DFT results

Calculations on the cesium iron oxide CsFeO$_4$ [Pnma] with r2SCAN, calibrated yield a ⁵⁷Fe Mössbauer isomer shift δ of -1.34 mm/s.
Calculations on the cesium iron tungsten oxide Cs$_4$FeWO$_8$ [P2$_1$/m] with r2SCAN, calibrated yield a ⁵⁷Fe Mössbauer isomer shift δ of -1.01 mm/s.